Within rev-vdW-DF2, HI* + Cl* → HCl* + I* on Ru(0001) (5.9 Cl/nm² precoverage) (lateral cell area: 1.02 nm²) (remark: the barrier may be too low, as DFT didn't follow the whole path; DFT didn't follow the whole path) is found to have a I-H distance in the transition state (breaking bond) of 1.69 Å, a H-Cl distance in the transition state (forming bond) of 2.11 Å, a magnitude of the transition state's imaginary frequency (rigid slab) of 10 cm-1, a net Bader charge on the adsorbate in the transition state of -0.26 e and a zero-point correction to the forward barrier of -0.01 eV.